DFT (r2SCAN) gives an O atom (neighbours Zn at 1.90 Å (which has 4 O), Zn at 1.98 Å (4 O), Zn at 2.01 Å (4 O), Zn at 2.04 Å (4 O); 2.97 Å from the defect) at an O vacancy holding one H (charge +1; as H on metal; the missing O was bonded to 2 In and 2 Zn; nearest metals In at 1.9 Å, In at 2.4 Å, Zn at 2.8 Å, Zn at 2.8 Å and Zn at 3.0 Å) in amorphous InGaZnO4 generated with a cooling rate of 270 K/ps (remark: such values missed their lab check; a learned potential made the glass) a ¹⁷O quadrupole coupling constant (C_Q) of 0.87 MHz and a quadrupolar asymmetry of 0.67.